Calculated properties

## elementary step CH2CCH* + * → CHCCH* + H* on Rh(100)
non-spin-polarized r²SCAN+rVV10//rev-vdW-DF2 results
remark: the same calculation in rev-vdW-DF2 missed its lab check; these minima needn't be the lowest
forward energy barrier measured from the nearest reactant-side minimum along the reaction path: 0.793 eV
reverse activation energy relative to the adjacent product-side local minimum: 0.585 eV

## elementary step AlHF* + * → AlF* + H* on Pt(111)
non-spin-polarized r²SCAN+rVV10//rev-vdW-DF2 results
remark: the same calculation in rev-vdW-DF2 missed its lab check; these minima needn't be the lowest
forward energy barrier measured from the nearest reactant-side minimum along the reaction path: 0.074 eV
reverse activation energy relative to the adjacent product-side local minimum: 1.590 eV

## cyclo[CCCH2CH2CCHCH2CH]* + * → cyclo[CCCH2CH2CCCH2CH]* + H* over Ir(100)
non-spin-polarized r²SCAN+rVV10//rev-vdW-DF2 results
remark: the same calculation in rev-vdW-DF2 missed its lab check; these minima needn't be the lowest
forward energy barrier measured from the nearest reactant-side minimum along the reaction path: 0.048 eV
reverse activation energy relative to the adjacent product-side local minimum: 0.803 eV